Computed values

- (100)-oriented Si slab with a 2×1 reconstruction and every dimer atom singly terminated by Cl, one impact of a neutral 50 eV Ar atom, incident along the normal, on a line that passes 1.91 Å from Si 1.2 Å below the top and 0.14 Å from Si 2.5 Å below the top, slab at 0 K, at the moment of the greatest force on the projectile: PBEsol on r²SCAN geometries (remark: not checked against measurements; one trajectory, not a mean) potential energy (relative to the slab at rest and the projectile far away) 23.48 eV
- clean (111) surface of platinum, one impact of a neutral 14.3 eV Xe atom, incident at 45° from the normal, on a line that passes 1.72 Å from Pt at the top and 1.99 Å from Pt at the top, slab at 0 K, at the moment of the greatest force on the projectile: r2SCAN (remark: not checked against measurements; one trajectory, not a mean) potential energy (relative to the slab at rest and the projectile far away) 3.75 eV